Formula; Symmetry; Functional; Effective mass of electrons [mₑ]
In3AlGa2S2Se4; Cm, No. 8; PBE+D3(BJ); 0.13